Simulation summary

Q: What does r2SCAN give for an O atom (bonded to 1 Ga and 2 Zn; 3.16 Å from the defect) at interstitial H (charge -1; as a hydroxyl; nearest metals Ga at 2.6 Å, Zn at 2.6 Å, Zn at 2.7 Å, In at 3.0 Å and Ga at 3.2 Å) in non-crystalline InGaZnO$_{4}$ (remark: such values missed their lab check; a learned potential made the glass; it may ionize in a larger cell; metals trap two of the electrons, and in HSE06 such forms are almost never as stable as charge +1; includes a lasting rearrangement of the glass)?
A: The ¹⁷O quadrupole coupling C_Q (eQV_zz/h) is 4.57 MHz and the asymmetry parameter η of the electric field gradient tensor is 0.61.